DFT results

When (2,4-dimethylpentadienyl)(ethylcyclopentadienyl)ruthenium adsorbed on a full inhibitor layer of butylphosphonic acid (bound by BuPO3H2 + OH* → PC4H10O3* + H2O; 3.4 per nm²), less one molecule per cell, on amorphous SiO2 with 4.1 OH per nm² (1.45 nm² cell) is calculated with optB88-vdW//r2SCAN+rVV10 (remark: not checked against measurements; one patch of a glass that a learned potential made; the slab has a lower form), the molecular E_ads, negative for exothermic adsorption is -1.31 eV.